According to r2SCAN, the He interstitial (He_i) in Al3Nb (I4/mmm) (most stable position, He coordination: 5 Al) has a ħω_min of the three He normal modes (frozen host) of 69 meV, an intermediate ħω of the three localized He modes in a rigid host lattice of 69 meV and a highest of the three localised-mode energies of helium (frozen host) of 82 meV.
At the r2SCAN level, the bound He–vacancy pair, with the vacancy on the Ni site, in Ni3Si (Pm-3m) (He coordination: 8 Ni + 4 Si) shows a ħω_min of the three He normal modes (frozen host) of 67 meV, an intermediate ħω of the three localized He modes in a rigid host lattice of 69 meV and a highest of the three localised-mode energies of helium (frozen host) of 69 meV.